Computed values

Compound	Space group	System	Method	Remark	Result
TaMoAs2Cl2	#8	+1.2% uniaxial strain along [001]	PBE+D3(BJ)	-	unit-cell edge length a 12.30 Å; cell length b 3.241 Å; unit-cell parameter c 5.799 Å; calculated density 7.387 g/cm^3; average distance from each atom to its closest neighbor 2.483 Å; shortest Cl nearest-neighbour distance 2.450 Å
SnGe2N4	R3m	-	PBE	doubtful: it includes the strain energy of another functional's geometry	enthalpy of formation 0.20 eV per atom
Rb2Ca2AsSb	P4mm	-	MACE-MPA-0 (machine-learned potential)	-	elastic stiffness coefficient c44 7.53 GPa; Poisson's ratio νH in the Hill approximation 0.288; aggregate compressional wave velocity VP 3.336 km/s; polycrystalline shear wave velocity 1.819 km/s; ΘD (elastic) 180.6 K
Fe2IrNi2	R-3m	-	MACE-MPA-0 (machine-learned potential)	not the ground state	bulk modulus B0 183 GPa
iron(II) sulfide (FeS)	#129	+1.6% biaxial strain in the (001) plane, other dimensions held	PBE+D3(BJ)	-	softest optical mode frequency at q = 0 (negative if unstable) 249.0 cm-1
potassium hexahydridoplatinate (K2PtH6)	#225	+2.4% biaxial strain in the (110) plane, other dimensions held	PET-OMat-S (machine-learned potential)	-	strain energy 1.933 meV/atom; average in-plane stress (tensile positive) 0.796 GPa
Ga4PBi2Sb	#121	-	PET-OMAD-S (machine-learned potential)	-	elastic stiffness coefficient c44 32.14 GPa; Poisson's ratio νH in the Hill approximation 0.287; aggregate compressional wave velocity VP 3.582 km/s; polycrystalline shear wave velocity 1.959 km/s; ΘD (elastic) 215.5 K
ScGaN2	P4/mmm	-	PBEsol	-	volume 10.4 Å³/atom